Computed values

| Formula | Space group | System | Method | Remark | Conduction-band effective mass [m₀] |
|---|---|---|---|---|---|
| monoclinic InGa5N6 | Cm, #8 | +1% uniaxial strain along [001] | PBEsol | - | 0.13 |
| MgZnO2 | P3m1 | - | PBE | - | 0.25 |
| monoclinic WMoSe2Te2 | Cm, #8 | -2.4% uniaxial strain along [010] | rev-vdW-DF2 | - | 0.48 |
| monoclinic Ba3Sn2As4 | P21/c, #14 | - | LDA | - | 0.54 |
| monoclinic ordered GeS0.125Se0.875 | Pm, #6 | +3% biaxial strain in the (001) plane | PBE | - | 0.26 |
| orthorhombic Pb2SnTiO6 | Pmm2, #25 | +0.8% biaxial strain in the (001) plane | PBE | - | 0.79 |
| tetragonal Pb3SSeTe | I4mm, #107 | - | PBE | - | 1.12 |
| orthorhombic KScZr2O6 | Pmm2, #25 | - | r2SCAN | - | 0.89 |
| orthorhombic boron nitride | Fmm2, #42 | +2.4% uniaxial strain along [100] | LDA | - | 0.47 |
| monoclinic ZrMoO5 | Pm, #6 | +1% biaxial strain in the (010) plane | revPBE | doubtful: the k-points may have missed a band edge, or a crossing of bands | 0.74 |
| rhombohedral Mg2BVO6 | R3, #146 | - | PBE | - | 2.89 |
| rhombohedral CsNaClI | R3m, #160 | - | PBE | - | 0.37 |
| trigonal AlBN2 | P-3m1, #164 | at 4.5 GPa | PBE+D3(BJ) | - | 0.58 |
| tetragonal KLuSn2O6 | P4/mmm, #123 | - | r2SCAN | - | 0.25 |
| InScGaAlSe6 | R3 | - | SCAN | doubtful | 0.17 |
| rhombohedral LiCuCl2 | R-3m, #166 | - | PBE | - | 0.39 |